First-principles data

According to HSE06@PBE, a 2D slab of indium monofluoride has a calculated bandgap energy of 2.44 eV. Experimentally, TiO (phase not stated) has a density of 4.9 g/cm³. According to GGA-PBEsol, TiO [Pm-3m] has a density ρ of 4.848 g/cm3, a mean nearest-neighbour distance of 2.017 Å, a lattice parameter a of 4.033 Å and a d_min(Ti–any atom) of 2.017 Å.